Calculations on PrZrIr (space group P4/nmm) with r2SCAN (remark: 4f moments left out) yield a total magnetic moment per atom of 0.00 μB/atom.
With r2SCAN, we obtain for Er2CuCd (space group P4/mmm) (remark: 4f moments left out) a total magnetic moment per atom of 0.00 μB/atom.
Calculations on potassium perbromate (space group I41/a) with HSE06 yield a total magnetic moment per atom of 0.00 μB/atom.
With r2SCAN, we obtain for DyNi4Si (space group Cmmm) (remark: 4f moments left out) a total magnetic moment per atom of 0.00 μB/atom.
Calculations on příbramite (copper antimony diselenide) (space group Pnma) with r²SCAN+rVV10 yield a total magnetic moment per atom of 0.00 μB/atom.
Calculations on Bi3RuO7 (space group C2221) with r2SCAN yield a total magnetic moment per atom of 0.00 μB/atom.
Calculations on InHf4N3 (space group R3m) with r2SCAN yield a total magnetic moment per atom of 0.00 μB/atom.
With r2SCAN, we obtain for AuTi3 (space group Cmcm) a total magnetic moment per atom of 0.00 μB/atom.
With r2SCAN, we obtain for irarsite (IrAsS) (space group P213) a total magnetic moment per atom of 0.00 μB/atom.
Calculations on ZnBa2Si2O7 (space group C2/c) with r²SCAN+U yield a total magnetic moment per atom of 0.00 μB/atom.
With r2SCAN, we obtain for Sn2Ca6NF (space group Fm-3m) a total magnetic moment per atom of 0.00 μB/atom.
Calculations on AlScY (space group P63/mmc) with r2SCAN (remark: the magnetic order is undecided) yield a total magnetic moment per atom of 0.20 μB/atom.
Calculations on AlIn4LiSe8 (space group P-42m) with r²SCAN+rVV10 yield a total magnetic moment per atom of 0.00 μB/atom.
Calculations on TiDyO3Cl (space group C2/m) with r²SCAN+rVV10 (remark: 4f moments left out) yield a total magnetic moment per atom of 0.00 μB/atom.
Calculations on CdGeTeO6 (space group P312) with r2SCAN yield a total magnetic moment per atom of 0.00 μB/atom.
Calculations on La2ScAl3 (space group R-3m) with r2SCAN yield a total magnetic moment per atom of 0.00 μB/atom.
Calculations on AlB2-type yttrium disilicide with r2SCAN yield a total magnetic moment per atom of 0.00 μB/atom.
Calculations on CsBiMnCl6 (space group P312) with r²SCAN+U+rVV10 (remark: the magnetic order is undecided) yield a total magnetic moment per atom of 0.56 μB/atom.
With r2SCAN, we obtain for Hf2Cd3O7 (space group Cmc21) a total magnetic moment per atom of 0.00 μB/atom.
With HSE06, we obtain for Li2MgGeO4 (space group Pmn21) a total magnetic moment per atom of 0.00 μB/atom.
Calculations on AuThSi (space group P-6m2) with r2SCAN yield a total magnetic moment per atom of 0.00 μB/atom.
With r2SCAN, we obtain for Cu3Ti3O (space group Fd-3m) a total magnetic moment per atom of 0.20 μB/atom.
With r2SCAN, we obtain for TiNb5C5 (space group Cm) a total magnetic moment per atom of 0.00 μB/atom.
Calculations on MgCs2S2 (space group Ibam) with HSE06 yield a total magnetic moment per atom of 0.00 μB/atom.
With r²SCANh, we obtain for ZnMgS2 (space group Pna21) a total magnetic moment per atom of 0.00 μB/atom.
Calculations on MoHfN2 (space group P-6m2) with HSE06 yield a total magnetic moment per atom of 0.00 μB/atom.
With r²SCAN+rVV10, we obtain for In4BaSe7 (space group Pc) a total magnetic moment per atom of 0.00 μB/atom.
With r2SCAN, we obtain for SrCa2Ga4 (space group Immm) a total magnetic moment per atom of 0.00 μB/atom.
Calculations on SnIn2ZnSb4 (space group I-42m) with r²SCAN+rVV10 yield a total magnetic moment per atom of 0.00 μB/atom.
With r²SCAN+rVV10, we obtain for As2TeS2 (space group C2/m) a total magnetic moment per atom of 0.00 μB/atom.
Calculations on Bi2O2(TeO3) (space group Aem2) with r²SCANh yield a total magnetic moment per atom of 0.00 μB/atom.
With r2SCAN, we obtain for AlSiO3 (space group P-31m) a total magnetic moment per atom of 0.00 μB/atom.